DFT results

[PBEsol] Ti2CoAl3 (Pmm2): magnetic moment = 0.04 μB/atom
[PBE] AuCoFe₂ (P4/mmm): magnetic moment = 1.81 μB/atom
[PBE] FeO₆Pb₂Ta (C2/m): magnetic moment = 0.50 μB/atom
[revTPSS] cubic chromium nitride (remark: not the ground state): magnetic moment = 1.34 μB/atom